Compound; Symmetry; Case; Method; Remark; Formation energy [eV per atom]
NbMoTe4; -; free-standing 2D crystal; PET-OMat-S (machine-learned potential); -; -0.36
In2GaP3; Cc; -; r2SCAN; doubtful: it includes the strain energy of another functional's geometry; -0.40
HgPbO3; Cmcm; -; PBE; doubtful: it includes the strain energy of another functional's geometry; -0.53
TaW2Mo2; I4/mmm; -; r2SCAN; doubtful: it includes the strain energy of another functional's geometry; -0.07
ordered Sc0.4In0.2Al0.4N; C2/c; -; r2SCAN; -; -1.34
Hf2ZrCN2; C2; -; r2SCAN+rVV10; doubtful: it includes the strain energy of another functional's geometry; -1.83
ordered CdS0.5Se0.5; R-3m; -; MACE-MPA-0 (machine-learned potential); -; -0.49
HfWO5; Pm; -; r2SCAN; doubtful: it includes the strain energy of another functional's geometry; -2.84
SrEuAl8; Cmmm; -; PBE; -; -0.26
HfV4N5; I4/m; -; WC; doubtful: it includes the strain energy of another functional's geometry; -1.33
BePb4SSe4; I4mm; -; PET-MAD-S 1.6 (machine-learned potential); -; -0.54
Zn4HfSiO8; I-4; -; PBEsol; -; -2.14